DFT results

| crystal | space group | case | theory | surface energy [J/m2] |
|---|---|---|---|---|
| In2Ga4SeS5 | Cc | (010) surface | r²SCAN+rVV10 | 0.83 |
| rhombohedral Ge3O16Ti3Zn4 | R32 | (11-20) face | r²SCAN | 1.22 |
| Na3O(N3) | P4/mbm | (110) surface | r²SCAN+rVV10 | 0.39 |
| Cs2PbS3 | C2/m | (010) surface | r²SCAN | 0.13 |
| stibioclaudetite (AsO3Sb) | - | (0 1 0) face | r²SCAN+rVV10 | 0.20 |
| cubic Hf2N4Si | Fd-3m | (1 0 0) face | GGA-PBEsol | 1.50 |
| monoclinic As3Cd2SbSn2 | C2 | (1 0 0) face | r²SCAN+rVV10 | 0.66 |
| tetragonal BaMgSb | P4/nmm | (1 1 2) face | r²SCAN | 0.35 |
| monoclinic Al2Ni10Y5 | Cm | (1 1 -2) face, spin polarization neglected | r²SCAN | 1.62 |
| trigonal Bi18CIn5Zr30 | P-31m | (10-12) face | GGA-PBEsol | 1.29 |
| hexagonal N6Pb2Sc5Zr2 | P6_3/mmc | (0001) face | r²SCAN+rVV10 | 0.37 |
| rhombohedral CHf8N4 | R-3m | (01-15) face | r²SCAN | 2.44 |
| orthorhombic CeNi3 | Pmma | (0 0 1) face, spin polarization neglected | r²SCAN+rVV10 | 1.70 |
| orthorhombic MgN2Si | Pna2_1 | (2 1 0) face | r²SCAN | 2.25 |
| orthorhombic OTi2 | Pnnm | (1 0 1) face | r²SCAN | 2.07 |
| rhombohedral IPbSbSeTe | R-3m | (0001) face | r²SCAN+rVV10 | 0.12 |